According to DFT-PBE, ordered Sc0.875Al0.125N (P2/m) has a ⟨d_NN⟩ (Al site, 6-fold coordination) of 2.172 Å. At the DFT-PBEsol level, BiAlS3 (P21/m) shows a ⟨d_NN⟩ (Al site, 6-fold coordination) of 2.435 Å. At the DFT-PBEsol level, AlGaN7Sc5 (Cm) shows a ⟨d_NN⟩ (Al site, 6-fold coordination) of 2.127 Å. According to DFT-PBEsol, Al3N6Sc2Y (Cm) has a ⟨d_NN⟩ (Al site, 6-fold coordination) of 2.158 Å. At the DFT-PBE level, AlCu2O4Sc (P2/m) shows a ⟨d_NN⟩ (Al site, 6-fold coordination) of 1.961 Å. At the DFT-PBEsol level, Sc4Al3N7 (Cm) shows a ⟨d_NN⟩ (Al site, 6-fold coordination) of 2.123 Å. At the DFT-PBEsol level, AlN6Sc5 (P2/m) shows a ⟨d_NN⟩ (Al site, 6-fold coordination) of 2.149 Å. At the DFT-PBEsol level, AlO4Ta (P2/c) shows a ⟨d_NN⟩ (Al site, 6-fold coordination) of 1.918 Å. At the DFT (r2SCAN) level, AlInN6Sc4 (C2/m) shows a ⟨d_NN⟩ (Al site, 6-fold coordination) of 2.145 Å. At the DFT-PBEsol level, CuAlW2O8 (P2) shows a ⟨d_NN⟩ (Al site, 6-fold coordination) of 1.925 Å. At the DFT-PBE level, LaY2AlO6 (Cm) shows a ⟨d_NN⟩ (Al site, 6-fold coordination) of 2.181 Å. At the DFT-PBE level, AlAuS2 (C2/m) shows a ⟨d_NN⟩ (Al site, 6-fold coordination) of 2.449 Å. At the DFT-PBEsol level, Y4Sc3AlN8 (P2/m) shows a ⟨d_NN⟩ (Al site, 6-fold coordination) of 2.220 Å. According to DFT-PBEsol, ordered Al0.5Ga1.5O3 (Cm) has a ⟨d_NN⟩ (Al site, 6-fold coordination) of 1.941 Å. At the DFT-PBE level, Al5N6Y (C2/m) shows a ⟨d_NN⟩ (Al site, 6-fold coordination) of 2.102 Å. According to PBE+D3(BJ), AlBr4Cu (C2/m) has a ⟨d_NN⟩ (Al site, 6-fold coordination) of 2.531 Å.